First-principles data

compound, space group, system, method, remark, result
Sr2Au5Al5, "Pmmm, no. 47", -, WC, -, DOS near E_F (about ±0.4 eV) 0.379 states/eV per atom
spinel MnNi2O4, -, -, PET-OMat-S (machine-learned potential), -, Hill-averaged Poisson ratio 0.452; polycrystalline P-wave velocity 5.641 km s⁻¹; isotropic aggregate V_S 1.678 km s⁻¹; θ_D from elastic constants 259.5 K
BaPdGa6, P4/mmm, "neutral Pd-on-Ga antisite (next to 3 Ga and 2 Pd), 32-atom cell, from the pure elements", HSE06, doubtful: it includes the strain energy of another functional's geometry, energy of formation -0.1 eV
Co2TeO3Cl2, -, "Se_O (site 2 of 2) in a sheet, 1/12 substitution", r2SCAN, doubtful, EA 5.8 eV
Mg2CdSe3(010) surface, "Cc, no. 9", 19.0 Å thick layer, HSE06, -, EA 3.7 eV
LiMoS2, P-1, "neutral Mo-on-Li antisite (site 1 of 2), 32-atom cell, from the pure elements", AM05, doubtful: it includes the strain energy of another functional's geometry, energy of formation 3.3 eV
Mg2Si3O8, C2/m, -, r2SCAN, -, orientationally averaged effective hole mass (harmonic average) 2.927 m₀
D022 VAl3, I4/mmm, "Zr substituting for Al (site 1 of 2), 1 in 27", HSEsol, "doubtful: the average over energy may be far from the value at the Fermi level itself, and can even change the other way", DOS near E_F (about ±0.4 eV) 0.156 states/eV per atom